Simulation summary

r2SCAN+rVV10 run on bare Re(0001) facet, reaction N2H4 → NH2* + NH2* (dissociative adsorption), 1.05 nm² surface cell (remark: this method missed its lab check on barriers) finished: activation energy from the adsorbed state = 0.39 eV, transition state energy with respect to the isolated reactants = -1.34 eV, barrier for the reverse reaction = 2.47 eV